Simulation summary

Hf(NH2)Cl3 + H → Hf(NH2)Cl2 + HCl reaction with all species adsorbed on Hf/N-terminated HfN(100) by rev-vdW-DF2 (remark: this method missed its lab check; the program warned about an electronic state; freeing the products takes more than this barrier; a much lower path may exist; probably too high; only an estimate, as no saddle converged; a reactant or product has no intact minimum) → E_act vs. separately adsorbed reactants 3.04 eV
the gas-phase ligand exchange ScCp3 + AlH3 → ScHCp2 + AlH2Cp by PBE0-D3(BJ)//ωB97X-D3(BJ) (remark: not checked against measurements) → enthalpy of reaction at 298 K 21.9 kJ mol⁻¹
an extra Sb atom in amorphous Ta2N, relaxed from the largest voids, mean over sites by r2SCAN meta-GGA (remark: a learned potential made the glass) → atoms-in-molecules (AIM) charge on Sb in its relaxed site -0.99 e, atoms-in-molecules (AIM) volume of Sb at its stable site 23.8 Å³, magnetic moment on Sb at its relaxed site 0.0 μB, nearest-neighbor distance of Sb in the relaxed structure 2.66 Å
β-Si3N4(10-10) with 4.5 NH2 and 4.5 NH per nm², etch step (*N)3Si(NH2) + HF(g) + NH3(g) → (*N)3SiF + NH3(g) + NH3(g) (HF replacing NH2, with NH3 as the proton's relay), 1.32 nm² cell by RPBE//r²SCAN+rVV10 (remark: not checked against measurements) → total binding energy of the two coadsorbed reactants relative to the free molecules and surface (negative if bound) -0.69 eV, energy of the separated products relative to the separated reactants -1.04 eV, reaction energy from separated reactants to separated products at the most favorable site found -1.19 eV, E(adsorbed products) − E(separated reactants) -1.10 eV, energy cost of releasing both volatile products from the surface into the gas phase 0.07 eV